DFT results

Crystal & Case & Method & Remark & Result \\
\hline
Si(100)-(2×1), with one OH and one H on each dimer, and every OH on the same side of the row & surface Si atom (bonded to H and 2 Si, and to Sn of the adsorbate; 1.6 Å below the adsorbate-free surface's top heavy atom) beside reacted SnCl4 (split into Cl3Sn (on Si) and Cl (on Si)), coverage 0.85 per nm² & r²SCAN ΔSCF on r²SCAN+rVV10 geometries & its lab check passed, but had no case like this; the surface is metastable, as it has a lower form; other products may be lower & Si 2p3/2 core-level binding energy (CLBE, from the surface's pre-adsorption vacuum level, aligned to one measured peak) 104.18 eV; ΔBE(Si 2p3/2) vs. the substrate peak 0.61 eV; Si 2p3/2 XPS shift due to initial-state effects, measured from the substrate's own peak 0.45 eV; screening component of the substrate-referenced silicon 2p3/2 binding-energy shift 0.16 eV \\
bare (0001)-oriented β-Si$_{3}$N$_{4}$ surface & surface Si atom (bonded to 3 N, and to C of the adsorbate; 0.2 Å below the adsorbate-free surface's top heavy atom) beside intact adsorbed C2H4, surface coverage 0.67 nm⁻² & PBEsol ΔSCF on r²SCAN+rVV10 geometries & its lab check passed, but had no case like this; the surface is metastable, as it has a lower form & Si 2p3/2 core-level binding energy (CLBE, from the surface's pre-adsorption vacuum level, aligned to one measured peak) 105.97 eV; ΔBE(Si 2p3/2) vs. the substrate peak -0.76 eV \\